Calculated properties

According to r2SCAN, the (110) face of zircon-type YAsO4 in I4_1/amd (slab thickness = 10.0 Å) has an electron affinity of 3.7 eV.